Task: estimate the r²SCAN result for Ti4CrGa3 (space group I4/mmm).
Answer: 400–700 nm absorption cross section per volume of a sphere in water in the small-particle limit 11 μm²/μm³ and 700–1350 nm absorption cross section per volume of a sphere in water in the small-particle limit 3.1 μm²/μm³

Q: What does r²SCAN give for Sr2Cu2ZnAl (space group Ibam)?
A: The 400–700 nm absorption cross section per volume of a sphere in water in the small-particle limit is 32 μm²/μm³ and the 700–1350 nm absorption cross section per volume of a sphere in water in the small-particle limit is 4.0 μm²/μm³.

Task: estimate the r²SCAN result for Cu2AgZn2 (space group P4/mbm).
Answer: 400–700 nm absorption cross section per volume of a sphere in water in the small-particle limit 17 μm²/μm³ and 700–1350 nm absorption cross section per volume of a sphere in water in the small-particle limit 3.4 μm²/μm³

Q: What does r²SCAN give for LaNiAgGa2 (space group P4/nmm)?
A: The 400–700 nm absorption cross section per volume of a sphere in water in the small-particle limit is 24 μm²/μm³ and the 700–1350 nm absorption cross section per volume of a sphere in water in the small-particle limit is 5.4 μm²/μm³.

Q: What does r²SCAN give for Pd8SbSe2 (space group C2/m)?
A: The 400–700 nm absorption cross section per volume of a sphere in water in the small-particle limit is 19 μm²/μm³ and the 700–1350 nm absorption cross section per volume of a sphere in water in the small-particle limit is 4.2 μm²/μm³.

Q: What does r²SCAN+rVV10 give for TmScIn2Te4 (space group P2/m)?
A: The 400–700 nm absorption cross section per volume of a sphere in water in the small-particle limit is 5.9 μm²/μm³ and the 700–1350 nm absorption cross section per volume of a sphere in water in the small-particle limit is 0.74 μm²/μm³.

Task: estimate the r²SCAN result for Mg4AgIn3 (space group P4/mmm).
Answer: 400–700 nm absorption cross section per volume of a sphere in water in the small-particle limit 7.9 μm²/μm³ and 700–1350 nm absorption cross section per volume of a sphere in water in the small-particle limit 1.5 μm²/μm³

Q: What does r²SCAN give for Au7GaBi2 (space group P-4m2)?
A: The 400–700 nm absorption cross section per volume of a sphere in water in the small-particle limit is 15 μm²/μm³ and the 700–1350 nm absorption cross section per volume of a sphere in water in the small-particle limit is 2.8 μm²/μm³.

Task: estimate the r²SCAN result for Sc8MgC5 (space group C2/m).
Answer: 400–700 nm absorption cross section per volume of a sphere in water in the small-particle limit 18 μm²/μm³ and 700–1350 nm absorption cross section per volume of a sphere in water in the small-particle limit 6.4 μm²/μm³

Q: What does r²SCAN give for Hf3Pt12In (space group P4/mmm)?
A: The 400–700 nm absorption cross section per volume of a sphere in water in the small-particle limit is 8.2 μm²/μm³ and the 700–1350 nm absorption cross section per volume of a sphere in water in the small-particle limit is 2.0 μm²/μm³.

Q: What does r²SCAN give for Ni3In2Te2 (space group R-3m)?
A: The 400–700 nm absorption cross section per volume of a sphere in water in the small-particle limit is 14 μm²/μm³ and the 700–1350 nm absorption cross section per volume of a sphere in water in the small-particle limit is 6.0 μm²/μm³.

Task: estimate the r²SCAN result for Mg5Ag6Sn (space group Cmmm).
Answer: 400–700 nm absorption cross section per volume of a sphere in water in the small-particle limit 11 μm²/μm³ and 700–1350 nm absorption cross section per volume of a sphere in water in the small-particle limit 3.6 μm²/μm³